DFT results

At the r2SCAN level, Cu₅Sb (Cmmm) shows a L* value of 81, a CIELAB red-green coordinate a* of -3, a CIELAB b* of 5 and a metric chroma C*ab of 6.
According to r2SCAN, Np₂N (P3̄m1) has a L* value of 76, a CIELAB red-green coordinate a* of 0.00, a CIELAB b* of 1 and a metric chroma C*ab of 1.